With r²SCAN+rVV10, we obtain for a surface N atom (bonded to H and Si, and to Si of the adsorbate; accepting an H bond from N, donating an H bond to N; level with the adsorbate-free surface's top heavy atom) beside the adsorbed product of the step N-SiH(NMe2)2* + H → N-SiH(NMe2)* + HNMe2 (earlier: SiH(NMe2)3 binds at N-H and loses NMe2 as HNMe2) on β-Si3N4(0001) with 6.0 NH2 and 6.0 NH per nm² (coverage 0.67 per nm²) (remark: the product may have lower forms) a bond length N-H of 1.02 Å, a bond length N-Si of 1.73 Å, a bond length N-Si (to the adsorbate) of 1.71 Å, a hydrogen-bond length from H to its acceptor (accepted from N) of 2.38 Å and a hydrogen-bond length from H to its acceptor (donated to N) of 1.97 Å. Calculations on an N atom (bonded to H, C and N, and to W of the surface) of intact adsorbed benzotriazole on bare (110)-oriented tungsten surface (coverage 0.88 per nm²) with r²SCAN+rVV10 yield a bond length N-H of 1.02 Å, a bond length N-C of 1.44 Å, a bond length N-N of 1.53 Å, a bond length N-W (to the surface) of 2.20 Å and a height above the adsorbate-free surface's top heavy atom of 2.1 Å. Calculations on an N atom (bonded to 3 H, and to Ge of the surface) of intact adsorbed NH3 on bare Ge(100) in the p(2×2) buckled-dimer reconstruction (coverage 0.78 per nm²) with r²SCAN+rVV10 yield a bond length N-H of 1.02 Å, a bond length N-Ge (to the surface) of 2.12 Å and a height above the adsorbate-free surface's top heavy atom of 1.2 Å. With r²SCAN+rVV10, we obtain for an N atom (bonded to H and 2 C, and to Ta of the surface) of intact adsorbed HNMe2 on distorted, bare (100) slab of cubic TaN (coverage 0.65 per nm²) (remark: the thin slab distorts; the surface is metastable, as it has a lower form) a bond length N-H of 1.02 Å, a bond length N-C of 1.47 Å, a bond length N-Ta (to the surface) of 2.34 Å and a height above the adsorbate-free surface's top heavy atom of 1.7 Å.